rev-vdW-DF2 run on Rh(211) with adsorbed CF2C(O)O finished: shortest bond from adsorbate O to surface Rh = 2.10 Å, shortest bond from adsorbate C to surface Rh = 2.08 Å, O-C bond length within the adsorbate = 1.27 Å, C-C bond length within the adsorbate = 1.54 Å, C-F bond length within the adsorbate = 1.38 Å